| compound | symmetry | system | method | result |
|---|---|---|---|---|
| NiSi | Pmmn | - | DFT-r2SCAN | softest optical mode frequency at q = 0 (negative if unstable) 181.4 cm⁻¹ |
| cubic double perovskite Sr2AlSbO6 | - | - | DFT-PBE | softest optical mode frequency at q = 0 (negative if unstable) -90.17 cm⁻¹; mean electronic dielectric constant ε_∞ 4.000 |
| tetragonal Ta3TiVC5 | #107 | - | MACE-MPA-0 (machine-learned potential) | softest optical mode frequency at q = 0 (negative if unstable) 91.14 cm⁻¹ |
| orthorhombic Sc2GaAl2P5 | #44 | - | SevenNet-0 (machine-learned potential) | softest optical mode frequency at q = 0 (negative if unstable) 46.09 cm⁻¹ |
| tetragonal LiBS2 | #122 | - | DFT-PBE | softest optical mode frequency at q = 0 (negative if unstable) 158.6 cm⁻¹ |
| orthorhombic ordered Si0.5Ge0.5 | #25 | (001) biaxial strain, ε_∥ = +2.4%, ε_⊥ = 0 | DFT-PBE | softest optical mode frequency at q = 0 (negative if unstable) 94.02 cm⁻¹ |
| InAs | - | biaxial ε_∥ = +1%, (110) plane | DFT-PBE | softest optical mode frequency at q = 0 (negative if unstable) 196.6 cm⁻¹ |
| monoclinic TiPtS2Se2 | #10 | fixed SnPtS2Se2 cell | PBE+D3(BJ) | softest optical mode frequency at q = 0 (negative if unstable) -112.2 cm⁻¹ |
| tetragonal ZrWTe8 | #89 | fixed TiWTe8 cell | DFT-PBEsol | softest optical mode frequency at q = 0 (negative if unstable) 64.77 cm⁻¹ |
| CuAu-ordered In0.5Ga0.5P | #115 | - | SevenNet-0 (machine-learned potential) | softest optical mode frequency at q = 0 (negative if unstable) 86.10 cm⁻¹ |
| orthorhombic Fe2CoPt2Ni3 | #25 | - | PET-OMat-S (machine-learned potential) | softest optical mode frequency at q = 0 (negative if unstable) 98.10 cm⁻¹ |
| cubic CsAlSe2 | #227 | - | MACE-MPA-0 (machine-learned potential) | softest optical mode frequency at q = 0 (negative if unstable) -118.9 cm⁻¹ |